[r2SCAN meta-GGA] Ga2 Mo1 Ti3 [P4/mmm], In on the Ga site (InGa), 1 in 8: cell length a = 3.230 Å, lattice constant c = 9.215 Å, average distance from the impurity site to the 14 nearest atoms = 2.991 Å, change in cell volume per atom = 1.831 %
[r2SCAN meta-GGA] Ba4 H1 I1 N2 [R3̄m], S on the I site (SI), 1 in 4: cell length a = 4.145 Å, lattice constant c = 44.15 Å, average distance from the impurity site to the 6 nearest atoms = 3.358 Å, change in cell volume per atom = -1.923 %